Within r²SCAN+rVV10, non-polar orthorhombic (Pbcn) HfO2 with Sr on 3.12% of the cation sites and Ta on 6.25% of the cation sites (stress-free, one quasi-random Hf29Ta2SrO64 cell) is found to have a unit-cell volume per cation site of 36.53 Å3. Within ωB97X-D3(BJ), the transition state for gas-phase ligand exchange between TaI5 and SiCl4 to give TaClI4 and SiCl3I (singlet path) is found to have a distance between the Si and I atoms of the bond being made of 2.66 Å and a Mayer bond order (MBO) of the Si–I bond being formed of 0.72. Within PBE0-D3(BJ)/SMD//B3LYP-D4, acid attack by aqueous H3O⁺ on the silicon nitride model cluster Si(OH)3-NHSiH3 with hydrolysis of its Si–N bond (4 further explicit waters, etchant at 1 mol/L, associative path) (remark: this method missed its lab check; the change with temperature is unreliable; ωB97M-V's Si-N barriers are far below those from measured etch rates) is found to have a log10 k (Eyring, per bond, k in s⁻¹, 80 °C, 1 M etchant) of 5.9 and a log10 k (Eyring, per bond, k in s⁻¹, 160 °C, 1 M etchant) of 5.3. the product complex of the gas-phase ligand exchange Rh(hfac)(CO)2 + SiH(CH3)3 → RhH(CO)2 + Si(CH3)3(OC(CF3)(CHC(CF3)(O))) (singlet; hfac: hexafluoroacetylacetonate) was studied in r²SCAN-D4//ωB97X-D3(BJ) (remark: not checked against measurements), where its relative enthalpy at 298 K (vs. separated reactants) equals 23.5 kJ mol⁻¹.